DFT results

When tetragonal KAgFeTe₂ (I4̄m2) is calculated with r2SCAN, the density is 5.18 g/cm³, the energy above competing phases is 80 meV/atom and the cohesive energy is 3.03 eV/atom.

We ran r2SCAN+rVV10 on half-Heusler TiRhSb and found that its density is 8.03 g/cm³, its energy above competing phases is -268 meV/atom and its cohesive energy is 5.45 eV/atom.

We ran r2SCAN+rVV10 on triclinic TlV₂F₇ (P1̄) and found that its calculated band gap is 0.39 eV.

When cubic La₃V₄O₁₂ (Im3̄) is calculated with PBE, the energy of formation is -2.84 eV/atom.

When orthorhombic CsCu₂O₄ (Fmmm) is calculated with the learned potential PET-MAD, at its own relaxed structure and not DFT's, the volume in a learned potential, at its own relaxed structure is 19.37 Å³ per atom, the formation energy in a learned potential, at its own relaxed structures is -0.743 eV per atom and the energy above rivals in a learned potential, at its own relaxed structures is 142 meV per atom.

When trigonal MnRuAl (P3m1) is calculated with the learned potential PET-OMATPES, the height above the crystal of the lowest other structure found, in a learned potential at its own relaxed structures is -10 meV per atom.

When monoclinic ErBrCl₂ (C2) is calculated with vdW-DF3-opt2 (remark: 4f moments left out), the net moment is 0.00 μB/atom.

We ran r2SCAN on hexagonal K₂Ag (P6/mmm) and found that its density is 2.72 g/cm³, its energy above competing phases is 222 meV/atom, its cohesive energy is 1.30 eV/atom and its states at Fermi level is 0.39 per eV per atom.